{"formula": "bare RuAl(110)", "case": "surface Ru atom (bonded to 6 Al and 4 Ru, and to Cl of the adsorbate; 0.1 Å above the adsorbate-free surface's top heavy atom; one of 2 alike) beside reacted SiH2Cl2 (split into ClSi (on Ru), 2 × H (on Ru) and Cl (on Al and Ru)), coverage 1.00 per nm²", "xc": "RPBE ΔSCF on r²SCAN+rVV10 geometries", "remark": "its lab check passed, but had no case like this; its calibration, in a metal, may not carry over; other products may be lower", "Ru 3d5/2 binding energy (referenced to the Fermi level, calibrated to one measured line) [eV]": 278.71}
{"formula": "Ru(0001) slab with an ordered (2×2) overlayer of O adatoms in threefold hcp positions (¼ monolayer)", "case": "surface Ru atom (bonded to 9 Ru, and to C of the adsorbate; 1.1 Å below the adsorbate-free surface's top heavy atom) beside reacted COS (split into CO (on Ru) and S (on Ru)), adsorbed at an areal density of 0.99/nm²", "xc": "PBEsol ΔSCF on r²SCAN+rVV10 geometries", "remark": "its lab check passed, but had no case like this; other products may be lower", "Ru 3d5/2 binding energy (referenced to the Fermi level, calibrated to one measured line) [eV]": 279.75, "ΔE_B(Ru 3d5/2) relative to the substrate line [eV]": -0.25}